DFT results

crystal	space group	case	functional	remark	defect formation energy with E_F halfway between the VBM and CBM [eV]
hafnium disulfide	R-3m	Sc substituting for Hf (Sc_{Hf}), at the allowed chemical potentials that minimize its formation energy	r2SCAN+rVV10 with HSE06 band edges	further charges may be stable	0.48
NaBaP3O9	P212121	Mg on Na's site, in the growth that favours it most	r2SCAN with HSE06 band edges	further charges may be stable	0.47